First-principles data

According to RPBE//r²SCAN+rVV10, the etch step (*N)2(*NH)SiH + HF(g) + H2O(g) → (*N)(*NH)SiHF + *NH + H2O(g) (HF breaking the Si-N back bond (to *N), with H2O as the proton's relay) on β-Si3N4(0001) with surface Si-H and NH densities of 6.0 and 6.0 nm⁻² (1.50 nm² supercell) (remark: not checked against measurements; a better way to the gas may need less) has a desorption energy of the gaseous product of 0.07 eV.
According to HSE06-D3(BJ)//r²SCAN+rVV10, the etch step *GaF + *NH + HF(g) + HF(g) → *GaF-F + *NH-H + HF(g) (HF splitting its H-F bond over GaF and NH, with a second HF as the proton's relay) on GaN(10-10) surface with one terminal Ga-F bond per top-layer Ga and one terminal N-H bond per top-layer N (0.99 nm² supercell) (remark: not checked against measurements; a better way to the gas may need less) has a desorption energy of the gaseous product of 0.43 eV.
According to RPBE//r²SCAN+rVV10, the etch step (*O)3SiF + HF(g) + H2O(g) → (*O)2SiF2 + *OH + H2O(g) (HF breaking the Si-O back bond, with H2O as the proton's relay) on (101) face of α-cristobalite SiO2 carrying 4.9 NH2 per nm² (1.63 nm² supercell) (remark: not checked against measurements; a better way to the gas may need less; the surface is metastable, as it has a lower form) has a desorption energy of the gaseous product of 0.18 eV.
At the r²SCAN+rVV10 level, the reaction OH* + H* → O* + H2(g) (elimination from an adsorbed fragment; the group's H leaves with the other site's H, and its O atom bonds to that site) at two neighbouring top atoms (Al-OH and Al-H) on otherwise H-covered AlN(0001) (H on three top atoms in four, 1.00 nm² cell) (remark: not checked against measurements; the surface rearranged as it relaxed) shows a desorption energy of the gaseous product of 0.17 eV.